Calculated properties

An Al-on-Zr substitution adjacent to a Mg-on-Zr substitution (Al_Zr–Mg_Zr) in monoclinic ZrO₂ was studied in PBE0 (remark: the host may rearrange around Al_Zr–Mg_Zr(+1); the host may rearrange around Mg_Zr(+1)), where its binding energy (positive if they attract) (Al_Zr(0) + Mg_Zr(+1) → Al_Zr–Mg_Zr(+1)) equals 1.05 eV.

Within HSE06, Ge on Ga's site next to interstitial H in wurtzite GaN [P63mc] is found to have a binding energy (positive if they attract) (Fermi level at the valence band's top) of -0.44 eV, a binding energy (positive if they attract) (Fermi level at mid-gap) of -0.44 eV, a binding energy (positive if they attract) (Fermi level at the conduction band's bottom) of 0.71 eV and a binding energy (positive if they attract) (between neutral defects) of 1.45 eV.

Within HSE06, a F-on-O substitution adjacent to a N-on-O substitution (F_O–N_O) in O1 Zn1 (remark: F_O–N_O(+5) has rearranged away from the named sites; F_O–N_O(+5) may not be converged; the host may rearrange around N_O(+3)) is found to have a binding energy (positive if they attract) (Fermi level at the valence band's top) of -1.31 eV.

A Ti-on-Hf substitution adjacent to a Hf vacancy defect (Ti_Hf–Vac_Hf) in m-HfO₂ was studied in PBE0 (remark: the host may rearrange around Ti_Hf–v_Hf(0); Ti_Hf–v_Hf can rearrange into a lower defect; the host may rearrange around v_Hf(0)), where its binding energy (positive if they attract) (Ti_Hf(0) + v_Hf(0) → Ti_Hf–v_Hf(0)) equals 0.43 eV.